Within r²SCAN, Al2Na6AsP3 [Cm] is found to have a mean separation ⟨d⟩ between arsenic and its 2 closest neighbors of 2.512 angstrom and a mean separation ⟨d⟩ between phosphorus and its 2 closest neighbors of 2.412 angstrom. Within HSE06, Zn2Ba4AsP3 [Cm] is found to have a mean separation ⟨d⟩ between arsenic and its 2 closest neighbors of 2.612 angstrom and a mean separation ⟨d⟩ between phosphorus and its 2 closest neighbors of 2.509 angstrom. Bi3Zn2Ca2Sr2As [Cm] was studied in r²SCAN, where its mean separation ⟨d⟩ between arsenic and its 2 closest neighbors equals 2.657 angstrom and its mean separation ⟨d⟩ between bismuth and its 2 closest neighbors equals 2.823 angstrom.